Computed values

We ran r2SCAN+rVV10 with HSE06 band edges on a Zn3Mo2O9(001) (P21/m)/yttrium tantalate (010) (P2/c) junction and found that its valence band offset Ev(Zn3Mo2O9) − Ev(YTaO4) is 0.869 eV and its conduction band offset Ec(Zn3Mo2O9) − Ec(YTaO4) is -0.359 eV.

When a zinc orthostannate (101) (Imma) [spinel (111)]/hafnium disulfide (0001) (P-3m1) junction is calculated with r2SCAN+rVV10 with HSE06 band edges, the valence band offset Ev(Zn2SnO4) − Ev(HfS2) is 0.542 eV and the conduction band offset Ec(Zn2SnO4) − Ec(HfS2) is 1.51 eV.

When an indium antimonide (110) (F-43m)/CaZnF4(101) (I41/a) junction is calculated with r2SCAN+rVV10 with HSE06 band edges, the valence band offset Ev(InSb) − Ev(CaZnF4) is 5.39 eV and the conduction band offset Ec(InSb) − Ec(CaZnF4) is -2.34 eV.

We ran r2SCAN+rVV10 with HSE06 band edges on C2/c ZrMo2O8(001) on Cmc21 BaMgF4(010) and found that its valence band offset Ev(ZrMo2O8) − Ev(BaMgF4) is 1.56 eV and its conduction band offset Ec(ZrMo2O8) − Ec(BaMgF4) is -3.57 eV.

We ran r2SCAN+rVV10 with HSE06 band edges on a titanium disulfide (0001) (P-3m1)/germanium(100) (Fd-3m) junction, fit 2 and found that its valence band offset Ev(TiS2) − Ev(Ge) is -0.137 eV and its conduction band offset Ec(TiS2) − Ec(Ge) is -0.194 eV.

When a lanthanum aluminate (100) (Pm-3m)/magnesium telluride (11-20) (P63mc) junction is calculated with r2SCAN+rVV10 with HSE06 band edges, the valence band offset Ev(LaAlO3) − Ev(MgTe) is -0.636 eV and the conduction band offset Ec(LaAlO3) − Ec(MgTe) is 1.12 eV.

We ran r2SCAN+rVV10 with HSE06 band edges on a Ga2AsP(100) (P-4m2) [zincblende (110)]/SrTiN2(001) (P4/nmm) junction, fit 2 and found that its valence band offset Ev(Ga2AsP) − Ev(SrTiN2) is 0.336 eV and its conduction band offset Ec(Ga2AsP) − Ec(SrTiN2) is 0.179 eV.

When a zirconia(210) (Pca21)/yttrium tantalate (001) (P2/c) junction is calculated with r2SCAN+rVV10 with HSE06 band edges, the valence band offset Ev(ZrO2) − Ev(YTaO4) is 0.614 eV and the conduction band offset Ec(ZrO2) − Ec(YTaO4) is 0.483 eV.